Computed values

At the ωB97M-V//ωB97X-D3(BJ) level, the gas-phase dissociation Mo(Me-amd)⁻ → Mo + Me-amd⁻ (Me-amd: N,N'-dimethylacetamidinato) (remark: not checked against measurements; a ground state's spin is unsure) shows a ΔE of dissociation at 0 K of 1.45 eV.
At the r2SCAN+rVV10 level, one H2 molecule in borosilicate glass (Si30B8O72 model, Si:B = 15:4) (at one cell's bottleneck, in a ring of 8 Si, 2 B and 10 O atoms, centred 2.05 Å from the nearest atom of the undisturbed glass, closest contact H to O 2.27 Å, at the transition state) (remark: the glass is a bond-switching model) shows a QTAIM charge of the molecule of 0.01 e, a guest molecule bond length of 0.737 Å, a greatest distance moved by any atom of the glass of 0.28 Å and a strain energy of the glass network of 0.15 eV.